DFT results

- NaCl-type LiI(100)/rhombohedral Y6WO12(11-20) interface: r2SCAN+rVV10 with HSE06 band edges band offset VBM(film) − VBM(substrate) 0.221 eV, band offset CBM(film) − CBM(substrate) 0.768 eV
- cubic K2O(111)/tetragonal BaTiO3(110) interface, fit 2: r2SCAN+rVV10 with HSE06 band edges band offset VBM(film) − VBM(substrate) 2.53 eV, band offset CBM(film) − CBM(substrate) 2.46 eV
- Cmce FeSi2(201) on P42/mnm TiO2(100): r2SCAN+rVV10 with HSE06 band edges band offset VBM(film) − VBM(substrate) 2.73 eV, band offset CBM(film) − CBM(substrate) 0.982 eV
- cubic Rb2Se(111)/hexagonal GaS(0001) interface: r2SCAN+rVV10 with HSE06 band edges band offset VBM(film) − VBM(substrate) 1.76 eV, band offset CBM(film) − CBM(substrate) 2.11 eV
- mullite-type Bi2Al4O9(100)/half-Heusler LiAlGe(110) interface: r2SCAN+rVV10 with HSE06 band edges band offset VBM(film) − VBM(substrate) -2.70 eV, band offset CBM(film) − CBM(substrate) 0.839 eV
- orthorhombic BiTaO4(110)/cubic BAs(110) interface: r2SCAN+rVV10 with HSE06 band edges band offset VBM(film) − VBM(substrate) -3.51 eV, band offset CBM(film) − CBM(substrate) -1.05 eV
- cubic Tl2PtCl6(111)/hexagonal MoTe2(0001) interface: r2SCAN+rVV10 with HSE06 band edges band offset VBM(film) − VBM(substrate) -1.91 eV, band offset CBM(film) − CBM(substrate) -0.560 eV
- cubic BaTe(100)/orthorhombic Ca2Si(001) interface: r2SCAN+rVV10 with HSE06 band edges band offset VBM(film) − VBM(substrate) -1.93 eV, band offset CBM(film) − CBM(substrate) -0.558 eV
- cubic ZnGa2O4(111)/cubic MgAl2O4(111) interface, fit 3: r2SCAN+rVV10 with HSE06 band edges band offset VBM(film) − VBM(substrate) 0.426 eV, band offset CBM(film) − CBM(substrate) -2.43 eV
- tetragonal WO3(001)/tetragonal Ba4Sb2O(001) interface: r2SCAN+rVV10 with HSE06 band edges band offset VBM(film) − VBM(substrate) -2.67 eV, band offset CBM(film) − CBM(substrate) -1.96 eV
- α-Li3N(10-10)/B3 AlSb(110) interface: r2SCAN+rVV10 with HSE06 band edges band offset VBM(film) − VBM(substrate) 0.464 eV, band offset CBM(film) − CBM(substrate) 0.916 eV
- cubic CdF2(110)/tetragonal BaWO4(001) interface: r2SCAN+rVV10 with HSE06 band edges band offset VBM(film) − VBM(substrate) -1.85 eV, band offset CBM(film) − CBM(substrate) -2.84 eV